When an H atom (neighbours Ga at 1.79 Å (which has 5 O), In at 1.97 Å (5 O); nearest O at 2.45 and 2.56 Å) at an O vacancy with one H 3.7 Å away (charge 0; as H on metal; the missing O was bonded to 2 In and 1 Ga; the metals nearest to the vacant site are In at 2.0 Å, Zn at 2.2 Å, Zn at 2.6 Å, Zn at 2.7 Å and Ga at 2.9 Å) in amorphous InGaZnO<sub>4</sub> cooled from the melt at 270 K/ps is calculated with r²SCAN (remark: a learned potential made the glass; it may ionize in a larger cell), the atomic s spin population ρ<sub>s</sub> in the PAW sphere is 0.008 electrons.
We ran r²SCAN on an H atom (neighbours Ga at 1.60 Å (which has 3 O), Ga at 2.02 Å (3 O); nearest O at 2.60 and 2.70 Å) at an O vacancy holding one H (charge 0; as H on metal; the missing O was bonded to 2 Ga and 2 Zn; nearest metals Ga at 1.7 Å, Ga at 1.9 Å, Zn at 2.2 Å, Zn at 2.4 Å and Zn at 3.5 Å) in amorphous Ga-Zn oxide (Ga:Zn = 1:1) (remark: a learned potential made the glass; this form is never the stable one in HSE06) and found that its atomic s spin population ρ<sub>s</sub> in the PAW sphere is 0.019 electrons.
We ran HSE06 on r2SCAN geometries on an O atom (neighbours Ga at 1.90 Å (which has 4 O), Zn at 1.99 Å (3 O), Zn at 2.12 Å (4 O), Ga at 2.34 Å (4 O); 2.42 Å from the defect) at an O vacancy (charge +1; the missing O was bonded to 2 Ga and 1 Zn; nearest metals Ga at 1.7 Å, Zn at 1.7 Å, Ga at 2.9 Å, Ga at 3.1 Å and Ga at 3.3 Å) in amorphous mixed oxide of indium, gallium and zinc in the atomic proportions 1:4:1 (remark: a learned potential made the glass; this form is never the stable one in HSE06) and found that its atomic s spin population ρ<sub>s</sub> in the PAW sphere is 0.018 electrons and its spin-up minus spin-down p occupancy of the atom's PAW sphere is 0.113 electrons.
We ran HSE06 on r2SCAN geometries on an O atom (neighbours Ga at 1.82 Å (which has 4 O), Ga at 1.86 Å (3 O), Zn at 1.97 Å (4 O); 3.42 Å from the defect) at an O vacancy with one H 2.2 Å away (charge 0; as H on metal; the missing O was bonded to 2 Ga and 1 Zn; the metals nearest to the vacant site are Ga at 1.9 Å, Zn at 2.5 Å, Ga at 2.7 Å, Zn at 3.1 Å and Zn at 3.2 Å) in amorphous mixed oxide of indium, gallium and zinc in the atomic proportions 1:1:2 (remark: a learned potential made the glass; this form is never the stable one in HSE06) and found that its atomic s spin population ρ<sub>s</sub> in the PAW sphere is 0.008 electrons and its spin-up minus spin-down p occupancy of the atom's PAW sphere is 0.059 electrons.
When a Ga atom (neighbours O at 1.83, 1.86, 2.00 and 2.19 Å; H at 1.67 Å; nearest metal Ga at 2.96 Å; 1.67 Å from the defect) at an O vacancy holding one H (charge 0; as H on metal; the missing O was bonded to 2 Ga and 1 Zn; nearest metals Zn at 1.7 Å, Ga at 2.1 Å, Ga at 2.1 Å, Ga at 3.4 Å and Zn at 3.4 Å) in amorphous Ga-Zn oxide (Ga:Zn = 1:2) is calculated with LAK on r2SCAN geometries (remark: a learned potential made the glass; it may ionize in a larger cell; this form is never the stable one in HSE06), the atomic s spin population ρ<sub>s</sub> in the PAW sphere is 0.020 electrons, the spin-up minus spin-down p occupancy of the atom's PAW sphere is 0.028 electrons and the d contribution to the atomic spin moment inside the PAW sphere is 0.004 electrons.
We ran LAK on r2SCAN geometries on a Ga atom (neighbours O at 1.83, 1.88 and 1.90 Å; nearest metal Ga at 2.72 Å; 1.77 Å from the defect) with the most spin in its sphere at an O vacancy holding one H (charge 0; as H on metal; the missing O was bonded to 2 Ga and 2 Zn; nearest metals Ga at 1.8 Å, Ga at 2.0 Å, Zn at 2.1 Å, Zn at 2.7 Å and Zn at 2.8 Å) in Ga-Zn-O in the amorphous phase (Ga:Zn at. ratio 2:1) (remark: a learned potential made the glass; this form is never the stable one in HSE06) and found that its atomic s spin population ρ<sub>s</sub> in the PAW sphere is 0.155 electrons, its spin-up minus spin-down p occupancy of the atom's PAW sphere is 0.122 electrons and its d contribution to the atomic spin moment inside the PAW sphere is 0.004 electrons.
When an In atom (neighbours O at 2.10, 2.10, 2.13, 2.21 and 2.33 Å; nearest metal In at 2.99 Å; 1.94 Å from the defect) at an O vacancy with one H 3.0 Å away (charge 0; as H on metal; the missing O was bonded to 2 In, 1 Ga and 1 Zn; the metals nearest to the vacant site are In at 1.9 Å, In at 2.0 Å, In at 2.6 Å, In at 2.9 Å and In at 3.4 Å) in amorphous In-Ga-Zn oxide (In:Ga:Zn = 2:3:1) is calculated with LAK on r2SCAN geometries (remark: a learned potential made the glass; the structure isn't a minimum in HSE06; this form is never the stable one in HSE06), the atomic s spin population ρ<sub>s</sub> in the PAW sphere is 0.031 electrons, the spin-up minus spin-down p occupancy of the atom's PAW sphere is 0.042 electrons and the d contribution to the atomic spin moment inside the PAW sphere is 0.011 electrons.
When an O atom (neighbours Zn at 1.94 Å (which has 4 O), Zn at 1.96 Å (4 O), In at 2.10 Å (6 O); 3.28 Å from the defect) at an O vacancy holding one H (charge 0; as H on metal; the missing O was bonded to 2 In and 2 Zn; nearest metals In at 1.7 Å, In at 2.1 Å, Zn at 2.5 Å, Zn at 2.7 Å and Zn at 2.9 Å) in amorphous mixed oxide of indium, gallium and zinc in the atomic proportions 5:1:6 is calculated with r²SCAN (remark: a learned potential made the glass; it may ionize in a larger cell; this form is never the stable one in HSE06), the atomic s spin population ρ<sub>s</sub> in the PAW sphere is 0.004 electrons and the spin-up minus spin-down p occupancy of the atom's PAW sphere is 0.043 electrons.